First-principles data

HISS predicts that TaNb5S6 in #162 has a calculated band gap of 0.00 eV.

DFT (r2SCAN) gives Pd2AuGaSn in #156 an atomic volume of 18.4 Å³/atom.